Crystal & Case & Theory & Remark & Result \\
\hline
amorphous Si$_2$N$_2$O with surface concentrations [NH$_2$] = 1.7 nm⁻², [OH] = 3.4 nm⁻² and [NH] = 3.4 nm⁻² & etch step (*N)(*O)2SiF + HF(g) + NH3(g) → (*N)(*O)SiF2 + *OH + NH3(g) (HF breaking the Si-O back bond, with NH3 as the proton's relay), Si with F at 1.59 Å, O at 1.62 and 1.62 Å and N at 1.70 Å in the initial state, 1.62 Å bond ruptured, 1.18 nm² per cell & RPBE//r2SCAN+rVV10 & r2SCAN+rVV10 missed its lab check on barriers; a higher saddle may lie on the way; its edge-sharing tetrahedra may be unusually reactive; one patch of a glass that a learned potential made; one site of one small amorphous model; the saddle covers only a later part of the step; the saddle covers only part of the step; the surface is metastable, as it has a lower form & reverse activation energy relative to the adsorbed products 0.56 eV \\
α-cristobalite SiO$_2$(101) with a single-silanol density of 4.9 nm⁻² & reaction La-O-H* + SiH(NMe2)3 → La-O-SiH(NMe2)2* + HNMe2 (next cycle's ligand exchange; following O-H* + LaCp3 → O-La(C5H5)2* + CpH and then O-La(C5H5)2* + H2O → O-La(C5H5)(OH)* + CpH and then O-La(C5H5)(OH)* + H2O → O-La(OH)2* + CpH; the grafted La is bonded to two O and two OH of the surface), in-plane supercell area of 1.63 nm² & RPBE//r2SCAN+rVV10 & r2SCAN+rVV10 missed its lab check on barriers; a higher saddle may lie on the way; the by-product is still bonded; the reference surface relaxed to a lower form; the starting fragment isn't quite the equation's & reverse activation energy relative to the adsorbed products 0.56 eV; largest energy rise from any state to any later state along the reaction coordinate, including product desorption 0.54 eV \\
normal Si-Si bond near the SiO$_2$/Si$_{0.5}$Ge$_{0.5}$(001) interface (relaxed Si$_{0.5}$Ge$_{0.5}$) & 0.7 Å into the Si0.5Ge0.5 from interface 2, total charge +1, reaction: Si-H-Si → Si-Si + H on a nearby anion & HISS & one path at one site in one model; the products have a lower arrangement; not checked against measurements & energy of the transition state relative to the final state 1.61 eV; reaction energy, ΔE 0.47 eV \\
bare Si(111), with adatoms and rest atoms (2×2) & etch step COF2(g) → COF (on 1 Si) + F (on 1 Si) (COF2 breaking its C-F bond), 1.54 nm² cell & HSE06-D3(BJ)//r2SCAN+rVV10 & not checked against measurements; a barrierless path may exist; a higher saddle may lie on the way; other bonds change too; the path starts from an adduct; the saddle covers only a later part of the step; the saddle covers only part of the step & activation barrier in the reverse direction 3.04 eV \\
(2×1) Ge(100) with one fluorine atom chemisorbed on each atom of the surface dimers & etch step (*Ge)GeF3 + HF(g) → *GeH + GeF4(g) (HF breaking the last Ge-Ge back bond; once the site has reacted with 2 F2), simulation cell of 1.28 nm² & HSE06-D3(BJ)//r2SCAN+rVV10 with a ωB97M-V cluster correction & r2SCAN+rVV10 missed its lab check on barriers; may include the relief of strain in an etched pit; other bonds change too & reverse activation energy relative to the adsorbed products 1.79 eV \\
β-Si$_3$N$_4$(0001) surface with 6.0 NH$_2$/nm² and 6.0 NH/nm² & reaction Hf-N-H* + TiCl4 → Hf-N-TiCl3* + HCl (next cycle's ligand exchange; following N-H* + HfCl4 → N-HfCl3* + HCl and then N-HfCl3* + NH3 → N-HfCl2(NH2)* + HCl and then N-HfCl2(NH2)* + NH3 → N-HfCl(NH2)2* + HCl and then N-HfCl(NH2)2* + NH3 → N-Hf(NH2)3* + HCl; the grafted Hf is bonded to one N and two NH2 of the surface), A = 1.50 nm² per surface cell & ωB97M-V//r2SCAN+rVV10 & r2SCAN+rVV10 missed its lab check on barriers; a higher saddle may lie on the way; a lower path may exist; the saddle covers only a later part of the step; the saddle covers only part of the step; the saddle may be that of another motion & reverse activation energy from the adsorbed products 0.71 eV \\
a Si dangling bond (backed by two Si and one O) near the interface of HfO2 on Si(001) & 0.4 Å into the Si from interface 1, the upper (001) face of Si against HfO2, total charge 0, reaction: Si-H + H′2 → Si-H′ + HH′ & r2SCAN+rVV10 & one path at one site in one model; the products have a lower arrangement; the same calculation in HSE06 missed its lab check & energy of the transition state relative to the final state 1.89 eV; reaction energy, ΔE 0.16 eV \\